r²SCAN predicts that CaZn2Ga4 (space group C2/m) has an unscreened free-electron (Drude) plasma energy of 5.19 eV, a lowest bare plasma energy over all polarisations of 3.45 eV, a position of the lowest plasmon resonance of 13.30 eV, a Q_LSP (−ε′/ε″) at 633 nm of 0.19, a total solar absorptance of an opaque surface of 31 % and a visible light transmittance of a 10 nm film of 11 %.
r2SCAN+rVV10 predicts that La4SnPS2 (space group P2/m, #10) has a volume per atom of 28.5 Å³/atom.
r2SCAN+rVV10 gives RbAsPo2 (space group R-3m) a closest As–Po contact distance of 3.00 Å and a closest Rb–Po contact distance of 3.71 Å.
r2SCAN + spin-orbit coupling predicts that ThOI (space group R-3m, #166) has a VB spin splitting of 0.00 meV, a coefficient α of the SOC-induced valence-band spin splitting of 0.00 eV Å, a spin-orbit-induced spin splitting in the conduction band of 0.00 meV and a spin-splitting parameter α of the conduction band of 0.00 eV Å.
r²SCAN gives Pb2(BO3)F (space group P63/m, #176) a closest B–O contact distance of 1.38 Å, a closest Pb–O contact distance of 2.26 Å and a closest Pb–F contact distance of 2.48 Å.
r²SCAN predicts that SrZrWO6 (space group P-31c, #163) has a closest W–O contact distance of 1.92 Å, a closest Zr–O contact distance of 2.09 Å and a closest Sr–O contact distance of 2.55 Å.
HSE gives Cs4YAc3O8 (space group R-3m, #166) a calculated electronic band gap Eg with SOC included of 3.25 eV.
r²SCAN gives V2Ni (space group Fmmm, #69) a D(EF) of 0.93 per eV per atom.
r2SCAN + spin-orbit coupling predicts that C7H6FNO (space group P21/c, #14) has a VB spin splitting of 0.00 meV, a coefficient α of the SOC-induced valence-band spin splitting of 0.00 eV Å, a spin-orbit-induced spin splitting in the conduction band of 0.00 meV and a spin-splitting parameter α of the conduction band of 0.00 eV Å.
r²SCAN gives Zr3Cu4 (space group I4/mmm, #139) a Fermi-level DOS projected onto Zr 4d orbitals (per eV per Zr atom) of 0.58 and a Fermi-level DOS projected onto Cu 3d orbitals (per eV per Cu atom) of 0.049.
r²SCAN gives SrIrAlSi2 (space group I-4m2, #119) a reflectance (λ = 450 nm) of 47 %, a reflectance (λ = 550 nm) of 48 %, a reflectance (λ = 633 nm) of 51 % and a reflectance (λ = 650 nm) of 50 %.
r²SCAN gives NiRh2Ir (space group Pmmm, #47) a calculated band-gap energy of 0.00 eV.